| formula | symmetry | case | functional | result |
|---|---|---|---|---|
| ordered In0.25Ga0.75Se | P21/m, no. 11 | - | r2SCAN+D3(BJ) | unit-cell parameter a 6.624 angstrom; b lattice parameter 3.813 angstrom; c-axis length 16.34 angstrom; ρ 5.150 g/cm3; average nearest-neighbor distance ⟨d_NN⟩ 2.472 angstrom; conventional unit cell angle β 90.08 deg |
| HfNb2CN2 | P-3m1, no. 164 | - | PBEsol | unit-cell parameter a 3.143 angstrom; c-axis length 7.707 angstrom |
| BN | P-6m2, no. 187 | substitutional carbon on the nitrogen site (site 1 of 2), C doping level: 7.14% | r2SCAN+rVV10 | unit-cell parameter a 2.516 angstrom; c-axis length 6.440 angstrom; ⟨d_NN⟩ (dopant site, 3-fold coordination) 1.511 angstrom; volumetric strain based on volume per atom 0.997 % |
| ordered GaSe0.5S0.5 | - | sheet | PBEsol | unit-cell parameter a 3.680 angstrom; out-of-plane distance between the outermost atoms 4.710 angstrom |